* monoclinic CdSnTe4Zn2 in C2/m, monoclinic: DFT (PBEsol) lowest optical phonon at the zone centre (negative if imaginary) 47.26 cm⁻¹
* Zr2CoSi2 in C2/m: r²SCAN+rVV10 volume 15.8 Å³ per atom
* rhombohedral NaNbSe3 in R-3, rhombohedral: SevenNet-0+D3(BJ) (machine-learned potential) (remark: without LO-TO splitting) top optical phonon 248 cm⁻¹
* orthorhombic Mo5Ta4W3 in Imm2, orthorhombic: SG4 energy of formation -0.12 eV per atom
* Ba2AuAs in R3m: DFT (PBEsol) shear modulus (Hill average) 13.04 GPa, Young's modulus (Hill average) 33.79 GPa, energy relative to the Fm-3m structure 109.9 meV/atom, Poisson's ratio (Hill average) 0.296, longitudinal speed of sound in a polycrystal 2.673 km/s
* triclinic Bi4MgO8 in P-1, triclinic, ε_biax = +1% in the (001) plane: r²SCAN+D3(BJ)-ATM theoretical smallest direct gap 1.177 eV
* orthorhombic CaS4Zn3 in Amm2, orthorhombic: r²SCAN+D3(BJ) (remark: doubtful: it includes the strain energy of another functional's geometry) energy of formation -1.23 eV per atom
* trigonal S7Se3Sn3Zr2 in P3m1, trigonal: MACE-MPA-0+D3(BJ) (machine-learned potential) (remark: without LO-TO splitting) top optical phonon 345 cm⁻¹
* hexagonal AlCLaO in P63mc, hexagonal: DFT (PBEsol) energy of formation -1.47 eV per atom
* orthorhombic AuCNO in Cmcm, orthorhombic: rVV10 (remark: doubtful) hole mass (harmonic mean over directions) 0.522 m_e
* orthorhombic Al2Ir in Immm, orthorhombic: DFT (PBEsol) volume 14.0 Å³ per atom
* hexagonal LaPPd in P63/mmc, hexagonal: WC lowest optical phonon at the zone centre (negative if imaginary) 57.01 cm⁻¹